DFT results

Y-substituted polar orthorhombic Hf₀.₅Zr₀.₅O₂ with Y on 6.25% of cation sites and 1.56% of the O sites vacant to compensate it (in-plane lattice fixed to the polar phase's (111) plane at +1% biaxial strain, most stable orientation of this phase, one Hf₁₅Zr₁₅Y₂O₆₃ special quasirandom structure) was studied in HSE06 on r2SCAN+rVV10 geometries (remark: not checked against measurements), where its relative energy with respect to the ferroelectric Pca2_1 film equals 0.0 meV per formula unit.

The reaction MoF6 → MoF5* + F* at a full inhibitor layer of bis(dimethylamino)dimethylsilane (bound by SiMe2(NMe2)2 → SiC4H12N* + C2H6N*; 1.3 per nm²) on clean W(110) surface (at a gas pressure of 10 Pa, in a 1.48 nm² simulation cell) was studied in transition-state theory on optB88-vdW//r2SCAN+rVV10 (remark: not checked against measurements; an unconfirmed saddle; other bonds change too; the inhibitors move aside, over an unknown barrier; with estimated vibrations), where its log10(k/s⁻¹) from the adsorbed state at 400 °C equals 12.4.

Within rev-vdW-DF2//r2SCAN+rVV10, a neutral Al atom on Si's site in Si(001)-2x1:Cl (2.36 nm² slab cell) (remark: r2SCAN+rVV10 missed its lab check) is found to have an energy change on moving the atom from the ninth to the sixth layer of -0.02 eV and a segregation energy from the ninth atomic layer to the top atomic layer, with that site's Cl gone to the gas as ½ Cl2 (negative if favourable) of 1.42 eV.

V_Si near the interface of Si₀.₅Ge₀.₅ grown pseudomorphically on Si(001) (d = 0.7 Å into Si from interface 1, site coordinated by 1 Ge and 3 Si atoms) was studied in TASK (remark: one site in one model; one charge is only metastable; the defect moves or rebonds away from this site; a nearby site is lower; a lower state of another sort isn't counted; the same calculation in HSE06 missed its lab check), where its thermodynamic charge transition level ε(0/-1) referenced to the Si₀.₅Ge₀.₅ valence band maximum equals -0.36 eV.

The reaction Nb-O + H2O → Nb-OH + H-O of one molecule with one Nb-O bond in glassy Nb₂O₅ (site selected as typical, Nb–O distance 2 Å, first shell of 6 O for the attacked Nb and 2 Nb for the leaving O, Nb–O–Nb = 163°) was studied in transition-state theory on r2SCAN+rVV10 (remark: not checked against measurements; a learned potential made the glass; other bonds change too; includes the molecule's move from another atom, where it may react more easily; rough, as the saddle's unstable mode wasn't resolved; the attacked bond doesn't fully break; no tunnelling or back reaction), where its log10(A/s⁻¹) at 25 °C (ZPE term included in A) equals 13.2, its log10(A/s⁻¹) at 400 °C (ZPE term included in A) equals 12.8 and its log10(A/s⁻¹) at 900 °C (ZPE term included in A) equals 12.7.

antipolar orthorhombic (Pbca) Hf0.5Zr0.5O2 with Sc on 6.25% of the cation sites and compensating vacancies on 1.56% of the O sites (clamped to the polar phase's (001) plane at 0% biaxial strain, in its own lowest orientation, one quasi-random Hf15Zr15Sc2O63 cell) was studied in r2SCAN+rVV10, where its mean Bader charge on Sc atoms equals 2.11 e, its mean Bader charge on Hf atoms equals 2.73 e, its mean Bader charge on Zr atoms equals 2.69 e and its mean Bader charge on O atoms equals -1.36 e.

Within PBE0-D3(BJ)//ωB97X-D3(BJ), the gas-phase dissociative ionization e⁻ + Ru(allyl)I(CO)3 → RuI(CO)3 + allyl⁺ + 2 e⁻ (remark: not checked against measurements) is found to have a thermodynamic threshold energy at 0 K of 10.64 eV.

Substitutional Au on the Hf site (Au_{Hf}) in HfZrO₄ (hafnium zirconate) (No. 7) (chemically ordered alloy, most stable configuration at every charge state) was studied in HSE06 (remark: not checked against measurements), where its lowest eigenvalue of the elastic dipole tensor in charge state +1, with the Fermi level at the VBM (positive for lattice expansion) equals -3.8 eV, its intermediate principal component of the defect elastic dipole in charge state +1, Fermi energy at the valence-band maximum, positive for a defect that expands the host equals 4.4 eV and its elastic dipole tensor, max. principal value (q = +1, EF at VBM, > 0 for expansion) equals 11.5 eV.

Substitutional Sc on the C site (Sc_{C}) in 3C-carborundum (No. 216) (charge state +3, Sc relaxed off-center, resembling an interstitial–vacancy pair) was studied in HSE06 (remark: from a small supercell, whose images affect the defect strongly), where its Sc–Si distance for the 2 nearest Si atoms among the neighbors of Sc and of its initial site equals 2.27 Å, its Sc–C distance for the 4 nearest C atoms among the neighbors of Sc and of its initial site equals 2.46 Å and its interatomic distance between Sc and the 3rd through 4th nearest of the silicon atoms neighboring it or its unrelaxed position equals 2.76 Å.

interstitial Se inside the layer in free-standing monolayer InSe was studied in r2SCAN+rVV10, where its lowest-energy charge state for a mid-gap Fermi level equals 0.00 e.

the reaction RuF5* + BH2* → RuF4* + BH2F* on Ru(0001) was studied in optB88-vdW//rev-vdW-DF2 (remark: the same calculation in rev-vdW-DF2 missed its lab check; further bonds break past the saddle), where its ETS − EIS, with the reactants adsorbed separately as the initial state equals 0.39 eV.

the gas-phase reaction In(OiPr) → In(OH) + propene was studied in CCSD(T)//PBE0-D3(BJ) (remark: not checked against measurements), where its enthalpy of reaction at 298 K equals 55.3 kJ/mol.

Within HSE06 on r2SCAN geometries, a Ga atom (bonded to 4 O; 3.03 Å from the defect) at an O vacancy (charge 0; the missing O was bonded to 1 In, 1 Ga and 1 Zn; nearest metals In at 1.7 Å, Ga at 1.7 Å, Zn at 2.4 Å, Ga at 3.0 Å and Zn at 3.7 Å) in low-density a-InGaZnO₄ model with ρ = 4.75 g·cm⁻³ (remark: such values missed their lab check; a learned potential made the glass) is found to have a ⁷¹Ga QCC (C_Q) of 13.4 MHz.

A Zn atom (neighbours O at 1.97, 1.99 and 1.99 Å; H at 1.86 Å; nearest metal Ga at 2.57 Å; 1.86 Å from the defect) at an O vacancy holding one H (charge 0; as H on metal; the missing O was bonded to 2 In and 2 Zn; nearest metals Zn at 1.9 Å, In at 2.1 Å, In at 2.3 Å, Zn at 2.4 Å and Ga at 2.7 Å) in amorphous multicomponent oxide with In, Ga and Zn cations in a mole ratio of 2:1:2 was studied in HSE06 on r2SCAN geometries (remark: a learned potential made the glass; it may ionize in a larger cell; this form is never the stable one in HSE06), where its local s spin magnetization inside the PAW sphere equals 0.008 electrons, its p-projected spin density integrated over the atomic PAW sphere equals 0.027 electrons and its d contribution to the atomic spin moment inside the PAW sphere equals 0.025 electrons.

Within PBEsol, randomly placed interstitial O atoms in NiSi (nickel monosilicide) (No. 62) (defect-to-lattice-site ratio 12.0:100) (remark: a cell changed shape, which a film might not allow; not fully relaxed) is found to have a shortest O–O distance of 2.55 Å, a d_min(O–Ni) of 1.86 Å, a d_min(O–Si) of 1.64 Å, a shortest Ni–Ni distance of 2.33 Å, a d_min(Ni–Si) of 2.14 Å and a shortest Si–Si distance of 2.40 Å.

Within scalar-relativistic LDA, a single gas-phase pair of neutral F and I atoms (most stable electronic state found within the spin-unrestricted approach) (remark: unlike r2SCAN's) is found to have a Nα − Nβ at R = 0.2 Å of 0.00.